First-principles data

RbLi2PBr6 in R-3 was studied in DFT (PBEsol), where its frequency of the lowest Γ-point optical mode (negative values denote imaginary frequencies) equals 41.86 1/cm, its mean electronic dielectric constant ε∞ equals 3.681, its static refractive index n(0) averaged over directions equals 1.919 and its birefringence n∥ − n⊥ relative to the optic axis equals -0.293.
KCaScF6 in P-6 was studied in PET-MAD-S 1.6 (machine-learned potential), where its E_form equals -3.97 eV atom⁻¹.